According to DFT (PBEsol), Sc₆InN₇ (space group R3̄m, rhombohedral) (at 2 GPa) has a calculated minimum direct band gap of 1.063 eV.
At the GW (G₀W₀@PBE) level, ordered Ga₀.₅Al₀.₅N (space group P3m1, trigonal) shows a calculated minimum direct band gap of 4.103 eV.